Simulation summary

Within HSEsol, the Si–vacancy complex (Si_In–V_Ga) in CuAu-I ordered In0.5Ga0.5As (space group P-4m2, tetragonal) (alloy with ordered site occupancies, energetically preferred defect structure taken separately for each charge) (remark: not checked against measurements) is found to have a minimum eigenvalue of the elastic dipole tensor P(q = -2), electron chemical potential at the VBM (positive for a defect that expands the host) of -15.1 eV, a second-largest principal value of the elastic dipole tensor Pij at q = -2 with the Fermi level at the valence band edge (positive sign for expansion) of -13.8 eV and a highest principal component of the elastic dipole tensor, P_max (charge state -2, Fermi level at the valence band maximum, positive for expansion of the host) of -10.8 eV.
The band of the O-H stretch of OH bonded to Hf (the 3rd highest in wavenumber of 3 such; one mode per cell) at the reacting site before the step Hf-O-H* + SiCl4 → Hf-O-SiCl3* + HCl (earlier: HfCl4 binds at O-H and loses Cl as HCl, then H2O replaces the grafted group's Cl with OH, releasing HCl (three times)) on α-cristobalite SiO2(101) slab bearing 4.9 single silanols (≡Si-OH) per square nanometer of surface (slab model with a cell area of 1.6 nm²) was studied in rev-vdW-DF2, where its average length of the stretching bonds equals 0.973 Å.
Within harmonic transition-state theory on optB88-vdW//rev-vdW-DF2, cyclo[CCHCHCHCH]* → CHCHCHCHC* on Ir(211) (remark: the same calculation in rev-vdW-DF2 missed its lab check on barriers) is found to have a log10 of the forward rate constant in s⁻¹ at 200 °C of 1.3, a log10 of the forward rate constant in s⁻¹ at 300 °C of 3.3, a log10 of the forward rate constant in s⁻¹ at 400 °C of 4.8 and a log10 of the reverse rate coefficient in s⁻¹ at 300 °C of 0.9.
An O atom (bonded to 1 In, 1 Ga and 1 Zn; to 1 In, 1 Ga and 2 Zn without the defect; 3.11 Å from the defect) at interstitial H (charge -1; as a hydroxyl; nearest metals Zn at 2.2 Å, Zn at 2.4 Å, In at 2.8 Å, Ga at 2.9 Å and Zn at 3.1 Å) in non-crystalline InGaZnO4 was studied in HSE06 on r²SCAN geometries (remark: such values missed their lab check; a learned potential made the glass; metals trap two of the electrons, and in HSE06 such forms are almost never as stable as charge +1; includes a lasting rearrangement of the glass), where its C_Q(¹⁷O) equals 5.16 MHz.
The reaction Si-H* + SiCl4 → Si-SiCl3* + HCl (ligand exchange on a hydrogen-ended surface) on (111) face of silicon with one hydrogen atom chemisorbed on every outermost atom (computational cell spanning 1.15 nm^2) was studied in r²SCAN+rVV10, where its Δμz per cell at the TS relative to the surface before reaction (z along the outward normal) equals -0.30 e Å, its Hirshfeld atomic charge q of the H reaction center at the transition state equals -0.04 e, its Hirshfeld atomic charge q of the Cl reaction center at the transition state equals -0.17 e and its Δμ⊥ per cell after the step vs. the surface before it (positive outward, any gas product removed) equals -0.19 e Å.
An N atom (in C8H20HfN2; bonded to 2 C and Hf, and to Hf of the surface) of the adsorbed product of the step O-H* + O-Hf(NEt2)3* → (O)2Hf(NEt2)2* + HNEt2 (earlier: Hf(NEt2)4 binds at O-H and loses NEt2 as HNEt2) on hydroxylated monoclinic HfO2(-111) surface (2.3 terminal OH/nm², 2.3 bridging OH/nm²) (at a coverage of 0.76/nm²) was studied in r²SCAN ΔSCF on r²SCAN+rVV10 geometries (remark: its lab check passed, but had no case like this; the product may have lower forms), where its N 1s binding energy (referenced to the vacuum level of the adsorbate-free surface, calibrated to one measured line) equals 402.68 eV.
Within binary-encounter-Bethe (BEB) theory on Hartree-Fock orbitals with an ωB97M-V threshold, gaseous GaH(OH) (name: hydrido(hydroxo)gallium) (remark: not checked against measurements) is found to have a total cross section for ionization by electron impact at 10 eV of 0.210 Å², a total cross section for ionization by electron impact at 12 eV of 0.444 Å², a total cross section for ionization by electron impact at 15 eV of 0.985 Å², a total cross section for ionization by electron impact at 20 eV of 2.09 Å², a total cross section for ionization by electron impact at 30 eV of 3.59 Å² and a total cross section for ionization by electron impact at 50 eV of 4.87 Å².
Within CCSD(T)//ωB97X-D3(BJ), the gas-phase dissociative electron attachment e⁻ + SiMe(OH)3 → SiMe(OH)2 + OH⁻ (remark: not checked against measurements) is found to have an Eth (thermochemical, 0 K) of 4.08 eV.
an M-phase (P21/c) HfO2 (-111) film with 6 layers of metal ions and vacuum on both sides (bare, doped with 1 Ta for Hf and 1 N for O per 44 Å² cell, dopants in the outermost cation layer) was studied in LDA on r²SCAN+rVV10 geometries (remark: the same calculation in r2SCAN+rVV10 missed its lab check), where its segregation energy from the film's middle (negative if favorable) equals -0.438 eV per Ta.
Within ωB97M-V//ωB97X-D3(BJ), gaseous Ru(CO)4(NH3) (name: amminetetracarbonylruthenium) is found to have a Ru(4d) character of the hole left by vertical ionisation of 51 %, a C(2p) character of the hole left by vertical ionisation of 20 %, an O(2p) character of the hole left by vertical ionisation of 15 %, a C(2s) character of the hole left by vertical ionisation of 10 %, a proportion of the orbital losing an electron on vertical ionization that is not described by the free atoms' occupied shells of 4 % and a r.m.s. radius of the orbital that loses an electron on vertical ionisation of 1.8 Å.
The band of the N-H stretch of NH bonded to two Si (one mode per cell) at the reacting site after the step N-H* + MoCl5 → N-MoCl4* + HCl on β-Si3N4(0001) surface terminated with 6.0 NH2 and 6.0 NH per nm² (slab model with a cell area of 1.5 nm²) was studied in rev-vdW-DF2 (remark: the product may have lower forms), where its average length of the stretching bonds equals 1.026 Å.
the CH3C(C)CH2 adsorbate on the Al/Co-terminated CoAl(110) facet was studied in r²SCAN+rVV10//rev-vdW-DF2 (remark: the same calculation in rev-vdW-DF2 missed its lab check; the slab's lower magnetic state isn't used), where its formation energy w.r.t. CH4(g) + H2(g) equals 3.65 eV.
As measured, Al3Ta (phase not stated) has a work function of 3 eV (1500 K, approximate). a (211)-oriented Al3Ta surface (space group I4/mmm, tetragonal) (outer planes as cut: Ta/Al/Al/Al at depths of 0.0/0.4/0.8/1.3 Å, axes: 3.8 × 3.8 × 8.6 Å) was studied in rev-vdW-DF2 (remark: not checked against measurements), where its work function φ equals 3.98 eV.
a free-standing (101) film of 4 cation layers cut from anatase (I41/amd) TiO2 (2×1 cell, with 5 H2O taken up on each face per 39 Å² cell) was studied in LDA on r²SCAN+rVV10 geometries (remark: not checked against measurements; these methods wrongly put other TiO2 phases below rutile), where its total energy referenced to the bulk P42/mnm rutile phase and isolated H2O molecules (T = 0 K) equals -521.3 meV per cation and its bulk energy of the corresponding polymorph with respect to rutile (P42/mnm) equals -35.8 meV per cation.
Within PBE0-D3(BJ), the gas-phase reaction AsMe2(CF3) → AsMe2 + CF3 is found to have a bond dissociation enthalpy, ΔH_298 of 267.4 kJ mol⁻¹ and a reaction entropy at a temperature of 298 K and a pressure of 1 bar of 181 J/(mol K).
An O atom (bonded to 1 In and 4 Zn; 2.95 Å from the defect) at an O vacancy holding one H (charge +1; as H on metal; the missing O was bonded to 1 In and 3 Zn; nearest metals Zn at 2.0 Å, Zn at 2.0 Å, In at 2.4 Å, Zn at 2.4 Å and Zn at 3.2 Å) in amorphous In-Zn oxide (In:Zn = 1:3) was studied in r²SCAN (remark: such values missed their lab check; a learned potential made the glass), where its C_Q(¹⁷O) equals 1.64 MHz and its quadrupolar asymmetry equals 0.86.
Within PBEsol (partly with r²SCAN force constants) + T-matrix and Boltzmann transport, Be at the Al position in zincblende AlAs (space group F-43m, cubic) (defect charge -1, concentration 1e20 cm⁻³, carrier-phonon scattering not included) (remark: the same calculation in r2SCAN missed its lab check on dopants that give free carriers) is found to have an average phonon-defect scattering rate at 0.5 THz due to the mass difference only of 0.0011 ns⁻¹, an average phonon-defect scattering rate at 1 THz due to the mass difference only of 0.020 ns⁻¹, an average phonon-defect scattering rate at 1.5 THz due to the mass difference only of 0.12 ns⁻¹, an average phonon-defect scattering rate at 2 THz due to the mass difference only of 0.65 ns⁻¹, an average phonon-defect scattering rate at 3 THz due to the mass difference only of 5.6 ns⁻¹ and an average phonon-defect scattering rate at 4 THz due to the mass difference only of 7.3 ns⁻¹.
a substrate-free ZrO2 film with a thickness of 6 cation layers, cut parallel to the (100) plane of the polar Pca21 crystal (polar axis [001], NH occupying surface O sites at a coverage of 1 per 26 Å² on each face) was studied in r²SCAN+rVV10 (remark: not checked against measurements), where its ⟨q_Bader⟩ of cations in cation layer 1 (surface layer = 1, average of both faces) equals 2.56 e, its ⟨q_Bader⟩ of cations in cation layer 2 (surface layer = 1, average of both faces) equals 2.67 e and its ⟨q_Bader⟩ of cations in cation layer 3 (surface layer = 1, average of both faces) equals 2.68 e.
the krypton–niobium neutral-atom pair in isolation (zero of energy at infinitely separated atoms, lowest electronic state obtained) was studied in scalar-relativistic ωB97M-V (remark: not checked against measurements), where its interaction energy at a separation of 0.7 Å equals 722.6 eV, its interaction energy at a separation of 0.8 Å equals 455.8 eV, its interaction energy at a separation of 0.9 Å equals 296.8 eV, its interaction energy at a separation of 1 Å equals 196.2 eV, its interaction energy at a separation of 1.1 Å equals 131.4 eV and its interaction energy at a separation of 1.2 Å equals 88.72 eV.
Within RPBE, Ru4 cluster on Mo(110) (most favorable adsorption geometry found, cluster unreacted with the surface) (remark: the same calculation in r2SCAN+rVV10 missed its lab check) is found to have a cluster binding energy per atom vs. separated adatoms on the surface (positive = bound) of 0.05 eV, an energy to remove one atom from the cluster as an isolated adatom of 0.13 eV, an E_form per atom (vs. bulk metal) of 0.16 eV, an average energy per atom needed to remove all atoms of the cluster from the surface to vacuum as free atoms of 5.82 eV and a fragmentation energy, N → 2 + 2 atoms, both fragments adsorbed of 0.34 eV.
the krypton–platinum neutral-atom pair in isolation (lowest state found, impact parameter b = 0, vs. Ecm) was studied in scalar-relativistic CCSD(T) (remark: not checked against measurements), where its minimum interatomic separation R_min in a collision at 300 eV equals 0.945 Å, its minimum interatomic separation R_min in a collision at 1000 eV equals 0.701 Å and its minimum interatomic separation R_min in a collision at 3000 eV equals 0.514 Å.
Within r²SCAN+rVV10, polar orthorhombic HfO2 (space group 29) with a cation-site Ce fraction of 6.25% ((001) epitaxial film, -3% biaxial strain, alloy modeled by one Hf30Ce2O64 SQS) (remark: not checked against measurements) is found to have an average low-frequency dielectric constant at constant strain of 20.3, a static dielectric constant normal to the film at fixed strain of 22.0, a direction-averaged optical permittivity of 4.90, an ε11^S (static, a = long axis) of 17.9, a strain-clamped static dielectric constant εbb of 21.0 and an ε33^S (static, polar axis c) of 22.0.
[Ru(C4H4NO2)(H2O)5]2+ in water (octahedral, doublet, ligand bound by 1 amide N; ligand, in any protonation state: succinimidate) was studied in ωB97M-V/SMD//B3LYP-D4 with no outer waters, where its IAO charge on Ru equals 1.37 e, its intrinsic atomic orbital charge on the succinimidate ligand equals -0.40 e, its IAO group charge averaged over the water ligands equals 0.21 e, its partial charge on the most positive H atom from intrinsic atomic orbital analysis equals 0.456 e and its net spin population (α − β) on Ru equals 0.93.
Within PBEsol on HSE06 geometries, a Ga monovacancy in beta-Ga2O3 (charge -2, spin 1/2, on the Ga site with 4 O at a mean 1.84 Å, about Cs symmetry, nucleus: Ga with 4 O at 1.82 to 1.87 Å, 3.26 Å from the atom with the most spin, mean of 2 alike) (remark: the state is in doubt; the isotropic part lacks core polarization) is found to have a ⁶⁹Ga isotropic hyperfine coupling of -4.96 MHz and a ⁶⁹Ga anisotropic hyperfine parameter b (A∥ = a + 2b) of 0.39 MHz.